Computed values

formula  space group  system  theory  remark  result
Ga2O3  C2/m  slip by [010] on (-201), cut between planes with d = 1.07 Å, axes chosen so that a > c > b  DFT (r2SCAN)  not checked against measurements  unstable stacking fault energy (also relaxed sideways) 761 mJ/m²; fraction of the slip at the energy's maximum (also relaxed sideways) 0.39
LiIrIn2  Fm-3m  -  RPBE + Boltzmann transport with electron-phonon scattering  the same calculation in r2SCAN missed its lab check on Hall coefficients for a constant mean free path  ordinary weak-field Hall coefficient at 295 K (negative if electron-like) 1.54 ×10⁻¹⁰ m³/C; phonon-limited Hall mobility at 295 K 14 cm²/(V s)
amorphous InGaZnO4 of low density (4.75 g/cm³)  -  Ga atom (neighbours O at 1.83, 1.86, 1.89 and 1.91 Å; nearest metal In at 3.10 Å; 3.9 Å from the defect) at an O vacancy (charge +2; the missing O was bonded to 2 In and 1 Ga; nearest metals Ga at 2.0 Å, In at 2.4 Å, Zn at 2.8 Å, Ga at 2.8 Å and In at 2.8 Å)  HSE06 ΔSCF on r2SCAN geometries  not checked against measurements; a learned potential made the glass; includes a lasting rearrangement of the glass; without the cell's charged background, about 0.2 eV higher per unit of positive charge  core-level Ga 2p binding-energy shift (relative to its element's mean in the defect-free film) 0.22 eV
hydroxylated monoclinic ZrO2(-111), with 4.5 bridging OH per nm²  -  reaction EtOH → OEt* + H* (by O-H scission; EtOH = ethanol), 1.33 nm² cell, gas at 10 Pa  transition-state theory on HSE06-D3(BJ)//r2SCAN+rVV10  r2SCAN+rVV10 missed its lab check on sticking probabilities; a lower path may exist; includes a rearrangement of the surface; the product can fall back, so it assumes a further step that takes 1 s; with estimated vibrations  log10 of the net rate per site in s⁻¹, ignoring competing reactions (150 °C) -3.3; log10 of the net rate per site in s⁻¹, ignoring competing reactions (250 °C) -2.7; log10 of the net rate per site in s⁻¹, ignoring competing reactions (350 °C) -3.7; log10 of the net rate per site in s⁻¹, ignoring competing reactions (450 °C) -4.8
wurtzite GaN with Ca on 4.17% of the cation sites and Nb on 2.08% of the cation sites  -  stress-free, one quasi-random Ga45Ca2NbN48 cell, uniform polarization reversal through the layered hexagonal structure  DFT (r2SCAN)  the same calculation in r2SCAN+rVV10 missed its lab check; real films switch at far lower fields  intrinsic coercive field from the path's steepest slope (forward) 36.4 MV/cm; intrinsic coercive field from the path's steepest slope (backward) 36.5 MV/cm
4H-SiC  -  antisite silicon on the carbon sublattice, 4H polytype, charge 0, on the C site with 4 Si at 1.89 Å, atom: Si with 4 C at 1.90 Å, 3.2 Å from the defect  PBEsol ΔSCF on r2SCAN geometries  such values missed their lab check; the frozen core may make Si's shifts 10 to 20% too large  core-level Si 2p binding-energy shift (relative to the same site in the perfect crystal) 0.12 eV; core-level Si 2p binding-energy shift (relative to the mean over Si's sites in the perfect crystal) 0.10 eV
gas-phase reaction Ir(acac)(CO)2 + H2 → IrH(CO)2 + Hacac  -  acac: acetylacetonato  PBE0-D3(BJ)  not checked against measurements; the saddle lies below the separated products; oxidative addition wasn't searched  activation enthalpy at 298 K (one step, from separated reactants) 121.7 kJ/mol; activation entropy at 298 K and 1 bar (one step, from separated reactants) -99 J/(mol K)
NiSi2  Fm-3m  randomly placed C atoms on Si sites, 5.8 defects per 100 lattice sites, i.e. 9% of the Si sublattice  r2SCAN on PBEsol geometries  many defects may have changed form on relaxing  rough share of the projected density of states at the Fermi level (on Ni) 66 %; rough share of the projected density of states at the Fermi level (on Si) 28 %; rough share of the projected density of states at the Fermi level (on C) 6 %